DFT results

| crystal | symmetry | system | method | remark | result |
|---|---|---|---|---|---|
| TlO3Cl | R3m | neutral Cl vacancy, 35-atom simulation cell, with respect to the elemental phases | HSE06 hybrid DFT | doubtful: it includes the strain energy of another functional's geometry | formation energy 4.73 eV |
| Na5InO4 | Pmmn | (010) surface, 11.4 Å film | PBEsol+D3(BJ) | doubtful: it includes the strain energy of another functional's geometry | surface energy 1.09 J/m² |
| Zn3Cd4MgS8 | Cm | - | HSE06 hybrid DFT | - | calculated widest gap near the Fermi level 2.627 eV; calculated gap between filled and empty levels 2.627 eV |
| CoPd3 | R-3m | (11-20) surface, 4.0 Å film | MEAM (force field) | - | surface energy 1.80 J/m² |
| Rb2As3 | Fmmm | neutral Rb vacancy (8-fold site), 30 atoms/cell | HSE06 hybrid DFT | - | calculated widest gap near the Fermi level 0.936 eV; calculated gap between filled and empty levels 0.000 eV |
| YBaP2O8 | P-3m1 | N dopant on an O site (1-fold site), site fraction 1/24 | DFT (PBEsol) | - | substitution energy 4.67 eV |
| GaRu2V2 | Cmcm | - | r2SCAN meta-GGA | - | formation energy -0.41 eV per atom |
| AgYCaS3 | C2/m | Cl dopant on a S site (next to 4 Ag and 2 Y), site fraction 1/18 | r2SCAN meta-GGA | - | lattice constant a 17.16 Å; lattice constant b 3.874 Å; lattice constant c 8.235 Å; mean distance from the doped site to its 6 nearest neighbours 2.947 Å; change in volume per atom 0.231 % |